At the HSE06 ΔSCF on r2SCAN+rVV10 geometries level, a C atom (in C9H23HfN3; bonded to 3 H and N; one of 3 alike) of the adsorbed product of the step O-Hf(NEtMe)3* + O → O-Hf(NEtMe)2(NMeCHMe)* + OH (earlier: Hf(NEtMe)4 binds at O-H and loses NEtMe as HNEtMe) on hydroxylated monoclinic HfO2(-111), with 2.3 terminal OH and 2.3 bridging OH per nm² (coverage 0.76 per nm²) (remark: its lab check passed, but had no case like this; the product may have lower forms) shows a C 1s core-level binding energy (CLBE, from the surface's pre-adsorption vacuum level, aligned to one measured peak) of 290.26 eV. According to r2SCAN ΔSCF on r2SCAN+rVV10 geometries, a C atom (in C6H16N2Zr; bonded to 3 H and N; one of 2 alike) of the adsorbed product of the step O-H* + O-Zr(NEtMe)3* → (O)2Zr(NEtMe)2* + HNEtMe (earlier: Zr(NEtMe)4 binds at O-H and loses NEtMe as HNEtMe) on a-SiO$_2$ with OH coverage of 4.1 nm⁻² (adsorption density 0.69 nm⁻²) (remark: its lab check passed, but had no case like this; one small patch, and a learned potential made the glass; the surface is metastable, as it has a lower form; the product may have lower forms) has a C 1s core-level binding energy (CLBE, from the surface's pre-adsorption vacuum level, aligned to one measured peak) of 290.80 eV. According to HSE06 ΔSCF on r2SCAN+rVV10 geometries, a C atom (in a molecule with no bond to the surface; bonded to 2 H and 2 C; 1.5 Å above the adsorbate-free surface's top heavy atom) of intact adsorbed Ru(EtCp)2 on a-Si$_3$N$_4$ surface at coverages of 4.3 nm⁻² for NH$_2$ and 4.3 nm⁻² for NH (adsorption density 0.86 nm⁻²) (remark: its lab check passed, but had no case like this; one small patch, and a learned potential made the glass; the surface is metastable, as it has a lower form) has a C 1s core-level binding energy (CLBE, from the surface's pre-adsorption vacuum level, aligned to one measured peak) of 289.02 eV.